Formula  Symmetry  System  Theory  Calculated bandgap [eV]  lab value
C28H20N2O2S2  P21/c  under an applied pressure of 2 GPa  SCC-DFTB+LJ (tight binding)  1.32  -
ScIn5B2N8  P3m1  -  r2SCANh  1.15  -
MgLaYAl  P-43m  -  hybrid DFT (HSE06)  0.00  -
C5FeO5  C2/c  biaxially strained by -2% in the (001) plane  r2SCAN+D3(BJ)  3.87  -
antiperovskite Ca3SnO  -  under an applied pressure of 1 GPa  WC  0.00  -
B11 TiAu  P4/nmm  uniaxial strain ε = +0.8% along [001]  DFT (LDA)  0.00  -
Y4Sb3S  Pmm2  biaxially strained by +1.5% in the (100) plane  hybrid DFT (HSE06)  0.00  -
Fe5Pt4Ni  Pmmm  -  hybrid DFT (HSE06)  0.00  -
ordered In0.2Al0.8As0.8Sb0.2  I-4m2  -  Hartree-Fock  7.02  -
ordered Hf2CTe0.5Se0.5  P-6m2  -  hybrid DFT (HSE06)  0.00  -
Li2RhGa  F-43m  biaxially strained by +2.4% in the (001) plane, cell otherwise fixed  N12  0.00  -
CoRh3Cu4Al8  Imm2  biaxially strained by +1.5% in the (001) plane, cell otherwise fixed  hybrid DFT (HSE06)  0.00  -
Hg2SnSTeSe  Cmcm  -  HSEsol  0.00  -
TaVW6  Cmmm  -  PBEsol+DMFT  0.00  -
Ge3SSeTe  Cm  -  hybrid DFT (HSE06)  0.65  -
Pb5Sn2Te7  Immm  ordered, space group Immm, 29% unlike pairs  hybrid DFT (HSE06)  0.84  -
Ta2V3W  R-3m  +2% biaxial strain in the (11-20) plane, other dimensions held  HISS+SOC  0.00  -
WMo2Se6  P-6m2  biaxially strained by +3% in the (0001) plane  HSE06+D3  1.05  -
ordered Hg0.5Cd0.5S0.75Se0.25  P4/mmm  in the Pb2Cd2S3Se lattice  BEEF-vdW  0.00  -
InPO4  P6222  -  evGW@r2SCAN  7.24  InPO4 (orthorhombic, Cmcm): band gap = 4.5 eV
C4H8I4Sn  P-421c  biaxially strained by +1% in the (110) plane  DD-r2SCANH  5.64  -
thoreaulite (Ta2SnO6)  -  uniaxially strained by +2% along [010], zero transverse strain  DFT-PBEsol  2.22  -
Nb2Ru5Ni  Pmmm  -  DFT (LDA)  0.00  -
BaIn2B2O7  Cmcm  -  HSEsol  4.42  -